Compound; Symmetry; Functional; E_form [eV atom⁻¹]; measured
CoPt8; I4/mmm; DFT-r2SCAN; -0.08; -
MnCo5Ga6; P4/mmm; DFT-r2SCAN; -0.18; -
Ca3N2; R-3c; rev-vdW-DF2; -0.95; Ca3N2 (Ia-3): formation enthalpy -105 kcal/mol (298 K)
Y3AlO6; Cmc2_1; r²SCAN0; -3.80; -
ScMn6Sn6; P6/mmm; DFT-r2SCAN; -0.15; -
Rh2In5; P63/mmc; rev-vdW-DF2; -0.24; -
BeCdSn2Sb4; I-42m; r²SCAN+rVV10; -0.03; -
Lu5Ni2Sb; I4/mcm; DFT-r2SCAN; -0.56; -
Si3P4; I-42m; DFT-r2SCAN; -0.15; -
BaRuB; P4/nmm; vdW-DF3-opt2; -0.21; -
Hf2CuGa3; Cm; DFT-r2SCAN; -0.49; -
Ca2FeO4; Cmce; DFT-r2SCAN; -2.55; -
Ag4TeSe2; C2/m; DFT-r2SCAN; -0.05; -
CuIn3P2S2; P-4m2; DFT-r2SCAN; -0.49; -
Ge2Se3; R-3m; vdW-DF3-opt2; -0.20; -
BiScTeO6; P-31c; r²SCAN+rVV10; -2.02; -
Zr2TiC3; P-3m1; DFT-r2SCAN; -0.94; -
Cd2SeS; P3m1; DFT-HSE06; -0.76; -
Bi2MnSe4; C2/m; DFT-r2SCAN; -0.57; -
Sr4Ta2O9; P-3c1; DFT-r2SCAN; -3.24; -
Ti2Mo3; R-3m; DFT-r2SCAN; -0.10; -
Sc2CoSi2; C2/m; DFT-r2SCAN; -0.82; -
CaY2Ge4O12; P4/nbm; r²SCAN+rVV10; -2.62; -
Ba2TaS4; I4/mmm; r²SCAN+rVV10; -1.94; -